First-principles data

compound & space group & system & functional & result \\
\hline
LaYCuGa & F-43m, cubic & - & r2SCAN & average net Bader charge per La atom 1.23 e; average net Bader charge per Y atom 1.53 e; average net Bader charge per Cu atom -1.12 e; average net Bader charge per Ga atom -1.64 e \\
CaNi₆Sn₆ & Immm, orthorhombic & - & r2SCAN & interband part of Im ε(ω) at a photon energy of 0.5 eV 66; interband part of Im ε(ω) at a photon energy of 0.75 eV 35; interband part of Im ε(ω) at a photon energy of 1 eV 30; interband part of Im ε(ω) at a photon energy of 1.25 eV 29; interband part of Im ε(ω) at a photon energy of 1.5 eV 19; interband part of Im ε(ω) at a photon energy of 2 eV 17 \\
LaRh(BO₃)₂ & R-3, rhombohedral & - & r2SCAN & conduction-band effective mass 2.00 mₑ \\
Ni₃AlB & P6₃/mmc, hexagonal & - & r2SCAN & interband part of Im ε(ω) at a photon energy of 3 eV 9.9; interband part of Im ε(ω) at a photon energy of 5 eV 7.2 \\
TiP₂O₇ & P2₁/c, monoclinic & - & r2SCAN & calculated band-gap energy 3.34 eV \\
Y₈SnAs₃Te₄ & R-3m, rhombohedral & - & r²SCAN+rVV10 & average net Bader charge per Y atom 1.72 e; average net Bader charge per Sn atom -2.02 e; average net Bader charge per As atom -1.99 e; average net Bader charge per Te atom -1.45 e \\
La₃Cu₂Zn & Cmmm, orthorhombic & - & r2SCAN & zz component of the Cu electric-field-gradient tensor in its principal axis system -1.22 ×10²¹ V/m²; η of the EFG at Cu 0.05; magnitude of e²qQ/h at the Cu site 6.47 MHz; highest pure quadrupole resonance frequency of copper 3.24 MHz; zz component of the Zn electric-field-gradient tensor in its principal axis system 1.03 ×10²¹ V/m²; η of the EFG at Zn 0.41 \\
Sc₂Rh₅In & Pbam, orthorhombic & - & r2SCAN & average interband dielectric loss factor ε″ over the 800–2500 nm band 47 \\
CaIn₂SnBi₂ & Pmc2₁, orthorhombic & - & r²SCAN+rVV10 & ħω_p (intraband, unscreened) 3.39 eV; minimum unscreened ħω_p over polarizations 2.59 eV; lowest plasmon energy 11.37 eV; localized surface plasmon resonance quality factor −ε_1/ε_2 at 633 nm 0.37; total solar absorptance of an opaque surface 32 %; visible light transmittance of a 10 nm film 16 % \\
LaYCu₂Ge₂ & P-3m1, trigonal & - & r2SCAN & CIELAB lightness L* 73; a* 5; b* value 9; chroma C* 11 \\
Sc6Ti7Ni16 & Fm-3m & - & r2SCAN & ħω_p (intraband, unscreened) 1.64 eV; lowest plasmon energy 13.81 eV; total solar absorptance of an opaque surface 42 %; visible light transmittance of a 10 nm film 21 %; average interband dielectric loss factor ε″ over the 800–2500 nm band 51 \\
Sr₂MgPtO₆ & Fm-3m, cubic & - & r2SCAN & mean atomic volume 12.3 Å3/atom \\
CsThBS₄ & P2₁/m, monoclinic & - & r²SCAN+rVV10 shifted to the HSE06 gap & RI at 589 nm (close to the ab-plane normal) 2.34; refractive index n along [010] at λ = 589 nm 2.43; refractive index at 589 nm in a direction 6° from the a axis 2.48 \\
La2Ag4Al5 & Immm & - & r2SCAN & ε′(633 nm) -1.3; Im(ε) at 633 nm 22 \\
SnGe₃I₈ & R-3m, rhombohedral & 119Sn Mössbauer spectrum & r²SCAN+rVV10 & isomer shift at Sn nuclei (CaSnO₃ or SnO₂ standard) 4.06 mm/s; Sn Mössbauer ΔE_Q -0.08 mm/s; zz component of the Sn electric-field-gradient tensor in its principal axis system 0.96 ×10²¹ V/m²; η of the EFG at Sn 0.00 \\
Rb2LiGaBr6 & Fm-3m & - & r²SCAN+rVV10 shifted to the HSE06 gap & long-wavelength refractive index 1.88; high-frequency dielectric constant 3.54; index of refraction at 589 nm 1.95; direct-transition absorption onset at α = 1 × 10⁴ cm⁻¹ 2.95 eV; calculated energy difference ΔE (absorption onset minus band gap) 0.54 eV; direct-transition absorption onset at α = 10 × 10⁴ cm⁻¹ 3.77 eV \\